formula, space group, system, method, remark, result
amorphous InGaZnO_x (In/Ga/Zn molar ratio 3/1/1), -, "In atom (bonded to 6 O; 2.55 Å from the defect) at an O vacancy holding two H (charge +2; as one H on metal and a hydroxyl; the missing O was bonded to 3 In; nearest metals In at 1.8 Å, In at 2.5 Å, In at 2.7 Å, Zn at 3.3 Å and In at 3.5 Å)", r²SCAN, "such values missed their lab check, which had only other elements; a learned potential made the glass", quadrupole coupling C_Q of ¹¹⁵In 95 MHz; field-gradient asymmetry η 0.74
the gas-phase dissociative ionization e⁻ + GaMe2(OH) → GaMe2⁺ + OH + 2 e⁻, -, -, r2SCAN-D4//ωB97X-D3(BJ), not checked against measurements, thermochemical threshold energy at 0 K 10.54 eV
"P42/nmc ZrO2 containing 6.25 cation% Al, 3.12 cation% Si and compensating vacancies on 1.56% of O sites", -, "cell and ions relaxed to zero stress, single Zr29Al2SiO63 SQS cell", DFT-LDA, "the same calculation in r2SCAN+rVV10 missed its lab check; the cell is held, and may deform if free", mean static permittivity (at fixed strain) 33.8; lowest principal static permittivity (at fixed strain) 25.5; middle principal static permittivity (at fixed strain) 34.3; highest principal static permittivity (at fixed strain) 41.7
gas-phase dissociative electron attachment e⁻ + NbO(OMe) → NbO + OCH3⁻, -, -, B2GP-PLYP-D3(BJ)//ωB97X-D3(BJ), not checked against measurements, thermochemical threshold energy at 0 K 2.76 eV
diamond (carbon), -, substitutional O, r2SCAN with HSE06 band edges, a charge may not be stable; an unsure finite-size correction; the host's gap may be too narrow, transition level above valence band (-1/-2) 5.20 eV; transition level below conduction band (-1/-2) 0.10 eV
fluorinated rutile SnO2(110) surface with F coverage of 9.3 nm⁻², -, "reaction Sn* + 4 F* + 4 Hhfac(g) → Sn vacancy + Sn(hfac)4(g) + 4 HF(g) at a top Sn atom (originally bonded to 5 O and 1 F), 1.29 nm² supercell", RPBE//r2SCAN+rVV10, r2SCAN+rVV10 missed its lab check on which materials etch; sensitive to the slab's thickness; the last uptake includes an O atom's return to its site, overall reaction energy per atom removed 4.24 eV
a-InGaO (In:Ga = 2:1), -, "O atom (bonded to 3 In and 1 Ga; 3.58 Å from the defect) at interstitial H (charge -1; as a hydroxyl; nearest metals Ga at 2.4 Å, In at 2.6 Å, In at 2.6 Å, Ga at 2.8 Å and In at 2.9 Å)", LAK on r2SCAN geometries, "such values missed their lab check; a learned potential made the glass; metals trap two of the electrons, and in HSE06 such forms are almost never as stable as charge +1", quadrupole coupling C_Q of ¹⁷O -2.68 MHz
the aqueous cleavage of the Si-N bond of SiH3-NHSiH3 (a cluster model of hydrogen-rich nitride or polysilazane) by water (helped by H3PO4), -, "3 further explicit waters, etchant at 1 mol/L, associative path", ωB97M-V/SMD//B3LYP-D4, this method missed its lab check, electronic energy of the reactant complex relative to the separated reactants -18.8 kJ/mol; electronic energy of the first transition state relative to the separated reactants (Si-O forms) -15.8 kJ/mol; electronic energy of the intermediate relative to the separated reactants (adduct) -38.2 kJ/mol; electronic energy of the second transition state relative to the separated reactants (Si-N breaks and H transfer) -35.4 kJ/mol; electronic energy of the product complex relative to the separated reactants -77.4 kJ/mol
RuO(OH)(a) → RuO(a) + OH(a) on the ruthenium (0001) surface, -, -, harmonic transition-state theory on r2SCAN+rVV10//rev-vdW-DF2, the same calculation in rev-vdW-DF2 missed its lab check on barriers, "log10 of the forward rate constant in s⁻¹ (200 °C) 5.3; log10 of the forward rate constant in s⁻¹ (300 °C) 6.6; log10 of the forward rate constant in s⁻¹ (400 °C) 7.6; log10 of the backward rate constant in s⁻¹ (300 °C, per site at unit coverages) 8.7"
polar orthorhombic (Pca21) ZrO2 with Gd on 6.25% of the cation sites and compensating vacancies on 1.56% of the O sites, -, "(001) film at -2% biaxial strain, one quasi-random Zr30Gd2O63 cell, single domain, axis 1 the long one and 3 along the polarization as counted from fluorite", r²SCAN, not checked against measurements; functionals disagree widely, piezoelectric constant e33 -0.03 C/m²
diamond cubic Si, Fd-3m, "Mo on Si's site, neutral, 2 unpaired electrons, 1e20 defects/cm³", r2SCAN + T-matrix and Boltzmann transport, this method missed its lab check; leaves out scattering by the defect's spin or reorientation, mean phonon-defect scattering rate from the mass change alone (1 THz) 0.17 ns⁻¹; mean phonon-defect scattering rate from the mass change alone (1.5 THz) 1.1 ns⁻¹; mean phonon-defect scattering rate from the mass change alone (2 THz) 5.4 ns⁻¹; mean phonon-defect scattering rate from the mass change alone (3 THz) 150 ns⁻¹; mean phonon-defect scattering rate from the mass change alone (4 THz) 94 ns⁻¹; mean phonon-defect scattering rate from the mass change alone (6 THz) 52 ns⁻¹
"P-substituted 4H-SiC (P63mc, dopant concentration 7.6×10²⁰ cm⁻³, 1.56% of C positions)", -, "r2SCAN cell dimensions of the dopant-free crystal, periodic neutral dopants, h site 4-fold coordinated by Si, local point group 3m, spin-orbit effects excluded", HSE06 on r2SCAN geometries, "not checked against measurements; another form is close in energy, and other methods may prefer it", number of free electrons per dopant 1